| formula | symmetry | case | method | remark | result |
|---|---|---|---|---|---|
| germanium-I | - | complex formed by a P substitutional and an As substitutional, net spin 0 μB at charge +2 and 1 μB at charge +1 | DD-r2SCAN | the pair isn't bound at some charges; such values missed their lab check | relaxation energy in charge state +2, from the equilibrium geometry of charge state +1 0.30 eV; Huang–Rhys S of the final charge state +2 after a vertical transition at the geometry of charge state +1 16; effective mode energy in charge state +2, one-dimensional +2/+1 configuration coordinate 19 meV; effective mode energy in charge state +1, one-dimensional +2/+1 configuration coordinate 15 meV |
| monoclinic IGZO | P2/m | complex formed by a Zn-on-Ga antisite defect and a Sn dopant on a Ga site, with its cations ordered, net spin 1 μB at charge +1 and 0 μB at charge 0 | HSE06 | such values missed their lab check | effective mode energy in charge state +1, one-dimensional +1/0 configuration coordinate 23 meV; relaxation energy in charge state 0, from the equilibrium geometry of charge state +1 1.12 eV; Huang–Rhys S of the final charge state 0 after a vertical transition at the geometry of charge state +1 33; effective mode energy in charge state 0, one-dimensional +1/0 configuration coordinate 30 meV; PL band width W(0 K) for electron capture by the +1 state 0.50 eV |
| otherwise bare AlN(10-10) | - | reaction SiH4(g) + NH2* → NH(SiH3)* + H2(g) (exchange with a surface group; the two bonds swap partners) at a surface Al atom, a neighbouring N bears H, 1.23 nm² cell | RPBE//r2SCAN+rVV10 | not checked against measurements; other bonds change too | overall reaction energy, from separated reactants to separated products -0.40 eV; pre-desorption reaction energy, from separated reactants to adsorbed products -0.44 eV; E<sub>des</sub> (product) 0.04 eV |
| reaction Ru(acac)2(CO)2* → Ru(acac)(CO)2* + acac* on Al-terminated RuAl(100) precovered with 1.9 acac per nm² | - | 1.61 nm² cell, acac: acetylacetonate | optB88-vdW//rev-vdW-DF2 | the same calculation in rev-vdW-DF2 missed its lab check on clean surfaces' barriers; the barrier may be far too high, as the path may not begin at the reactant's lowest pose; the clean surface was searched harder than the layer; it binds differently on the clean surface | ΔΔE_TS (covered − clean, each vs. gas phase) 0.92 eV |
| Rh(211) precovered with 15.0 O/nm², with cyclo[C(CCH)CCHCHCH] adsorbed | - | 1.07 nm² cell | optB88-vdW//rev-vdW-DF2 | the same calculation in rev-vdW-DF2 missed its lab check on clean surfaces; the surface itself rearranges; the search may have missed a lower arrangement of the layer | formation energy with CH<sub>4</sub>(g) and H<sub>2</sub>(g) as reference states 10.66 eV; adsorption energy relative to that on the clean surface (positive = destabilized) 3.95 eV |
| a-GaZnO (Ga:Zn = 5:1) | - | Ga atom (bonded to 4 O; 3.61 Å from the defect) at an O vacancy (charge +2; the missing O was bonded to 2 Ga and 1 Zn; nearest metals Zn at 2.1 Å, Ga at 2.4 Å, Ga at 2.6 Å, Ga at 2.9 Å and Ga at 3.2 Å) | r2SCAN | such values missed their lab check; a learned potential made the glass | ⁷¹Ga NMR quadrupolar coupling parameter C_Q 6.6 MHz; quadrupolar asymmetry 0.83 |
| Ni(CH2CHCH2)Cp adsorbed on Al/Ni-terminated NiAl(110) precovered with 10.7 H per nm² | - | 0.94 nm² cell | rev-vdW-DF2 | - | longest Ni-C bond length in the adsorbate 2.18 angstrom; d<sub>max</sub>(C-C) within the adsorbate 1.45 angstrom |
| dried non-crystalline SiO<sub>2</sub> with strained, surface-exposed Si and free OH at an areal density of 1.4 nm⁻² | - | C atom (bonded to 2 H, C and Si) of intact adsorbed (3-aminopropyl)triethoxysilane, coverage 0.69 per nm² | r2SCAN on r2SCAN+rVV10 geometries | one small patch, and a learned potential made the glass; the surface is metastable, as it has a lower form | C Bader charge (ground state) -0.75 e; Bader charge of C with the core hole (hole charge included) -1.41 e; adsorbate's uptake of Bader electrons in response to core ionisation (overstates the charge transfer) 0.08 |
| C11b WSi<sub>2</sub> with S substituted on Si sites at the (103)[010] symmetric tilt grain boundary | - | one solute atom per 1.00 nm² | r2SCAN | not checked against measurements | surface segregation energy from a substitutional site in bulk WSi<sub>2</sub>, solute at its most stable site on either fracture surface (negative if bound) -3.85 eV |
| interstitial-type O defect near the boundary of non-crystalline Al<sub>2</sub>O<sub>3</sub> on non-crystalline In<sub>3</sub>GaZn<sub>2</sub>O<sub>8</sub> | - | 2.8 Å into the amorphous In3GaZn2O8 from interface 1, bonded to 1 In + 1 O + 1 Zn at charge +2, bonded to 1 Al + 2 In + 1 Zn at charge -2, Fermi level at the VBM of amorphous In3GaZn2O8, against O2 molecules | HSE06 | one site in one model; not checked against measurements | defect formation energy in charge state +1 -0.64 eV |
| Ni/Si-terminated NiSi(010) with one Si atom 3.3 Å below the surface replaced by Nb | - | axes b < a < c | rev-vdW-DF2 | this method missed its lab check on pure metals | substitution energy E<sub>sub</sub> (Nb on the Si site, elemental solid reference states) 1.43 eV; segregation energy relative to the equivalent site 5.0 Å below the surface (negative if this site is favored) -0.52 eV |
| surface reaction HCOOH_ads → HCOO_ads + H_ads on Mo(321) with 3.6 × 10¹⁴ cm⁻² of preadsorbed N(CH<sub>3</sub>)<sub>2</sub> | - | 1.11 nm² cell | RPBE//rev-vdW-DF2 | not checked against measurements | ΔE<sub>rxn</sub> (species adsorbed separately) -1.39 eV |
| amorphous InGaZnO_x (In/Ga/Zn molar ratio 1/2/1) | - | O atom (bonded to 2 In and 2 Ga at 1.89 to 2.34 Å), defect-free, quenched sample 6 | r2SCAN with semicore states | such values missed their lab check; a learned potential made the glass | oxygen-17 quadrupolar coupling C_Q -2.76 MHz |
| bulk MnCl2 | R-3m | etch reaction MnCl2(s) + 2 HBr(g) → MnBr2(g) + 2 HCl(g) | HSE06-D3(BJ)//r2SCAN+rVV10 | only r2SCAN+rVV10 has a lab check's verdict | overall reaction energy per removed atom 2.15 eV |
| gaseous TiH(iPr)3⁺ | - | doublet, rearranged, cation of: hydridotriisopropyltitanium | ωB97X-D3(BJ) | - | d<sub>min</sub>(Ti–C) 2.019 angstrom |
| Pd in place of one Si atom 3.1 Å below the Ni-terminated δ-Ni2Si(100) surface | - | axes b < a < c | rev-vdW-DF2 | this method missed its lab check on pure metals; the clean slab may be magnetic; a whole plane shifted sideways, so it may depend on the slab's size | substitution energy E<sub>sub</sub> (Pd on the Si site, elemental solid reference states) 2.25 eV |
| polar orthorhombic (Pca21) ZrO2 with Y on 6.25% of the cation sites and V on 6.25% of the cation sites | - | stress-free, one quasi-random Zr28Y2V2O64 cell, single domain, axis 1 the long one and 3 along the polarization as counted from fluorite | r2SCAN+rVV10 | not checked against measurements; functionals disagree widely | piezoelectric tensor component e<sub>33</sub> -2.98 C/m² |
| bare (100) facet of MgO | - | ligand transfer O* + Htfac → O-H* + tfac* (tfac = trifluoroacetylacetonate), which hands tfac to a top Mg atom (originally bonded to 5 O), 1.41 nm² cell | r2SCAN+rVV10 | not checked against measurements; no saddle was found; the barrier from the intact adsorbed state is unknown | ΔE‡ relative to the initial state 0.00 eV |
| P-4m2 InAlP<sub>2</sub> with 6.8×10²⁰ Mg atoms/cm³ occupying 6.25% of the Al positions | - | ordered alloy, periodic array of neutral dopants, at the undoped r2SCAN lattice, no spin-orbit coupling | r2SCAN | not checked against measurements | ΔE<sub>VBM</sub> (doped minus undoped, host cores aligned) 0.044 eV; VBM spectral weight 98 %; Mg character of the VBM 0.3 %; doping-induced conduction band edge shift (aligned at the host cores) 0.051 eV; unfolded weight at the conduction band edge E<sub>c</sub> 98 %; proportion of the CBM wavefunction residing on Mg 0.3 % |
| amorphous InGaZnO_x (In/Ga/Zn molar ratio 10/1/1) | - | O atom (bonded to 4 In; 3.25 Å from the defect) at an O vacancy with one H 3.1 Å away (charge -1; as H on metal; the missing O was bonded to 4 In; the metals nearest to the vacant site are In at 1.7 Å, In at 1.9 Å, In at 2.2 Å, In at 3.1 Å and In at 3.7 Å) | r2SCAN | such values missed their lab check; a learned potential made the glass; it may ionize in a larger cell; metals trap two of the electrons, and in HSE06 such forms are almost never as stable as charge +1 | oxygen-17 quadrupolar coupling C_Q -1.95 MHz; quadrupolar asymmetry 0.85 |
| polar Pca2₁ Hf<sub>0.5</sub>Zr<sub>0.5</sub>O<sub>2</sub> containing Er on 6.25% of cation sites together with compensating O-site vacancies on 1.56% of O sites | - | clamped to the polar phase's (111) plane at +2% biaxial strain, in its own lowest orientation, one quasi-random Hf15Zr15Er2O63 cell | r2SCAN+rVV10 | - | ECN(Er) 6.3; mean bond length around Er 2.264 angstrom; ECN(Hf) 6.6; mean bond length around Hf 2.141 angstrom; ECN(Zr) 6.5; mean bond length around Zr 2.149 angstrom |
| HfSiO4 | I41/amd | Sc on Hf's site, net spin 2 μB at charge +1 and 1 μB at charge 0 | HSE06 | the same atoms are lower as another defect | ε(+/0) − E<sub>v</sub> 0.13 eV; E<sub>c</sub> − ε(+/0) 7.11 eV |
| Hf_Ga near the a-HfO<sub>2</sub>/a-InGa<sub>3</sub>Zn<sub>2</sub>O<sub>8</sub> interface | - | 3.8 Å into the amorphous InGa3Zn2O8 from interface 1, at a site bonded to 5 O, Fermi level at the VBM of amorphous InGa3Zn2O8, against hcp Hf and α-Ga | HSE06 | one site in one model; a hybrid's energy for a metal is a doubtful reference; not checked against measurements | defect formation energy in charge state +1 -7.35 eV |
| activated complex in the gas-phase protolytic reaction between Ti(CH<sub>3</sub>)Cl<sub>3</sub> and HI that yields TiCl<sub>3</sub>I and CH<sub>4</sub> | - | singlet path | ωB97X-D3(BJ) | - | incipient H–C bond distance 1.67 angstrom; Mayer bond order (MBO) of the H–C bond being formed 0.16 |